Formula; Space group; Method; Result
LiMgAlP2; P-4m2; r2SCAN; "mass density 2.12 g cm⁻³; cohesive energy (E_coh) 3.43 eV/atom"
La7NaNi8O32; P-1; r²SCAN+U; "mass density 5.25 g cm⁻³; total density of states (TDOS) at E_F 0.162 per eV per atom"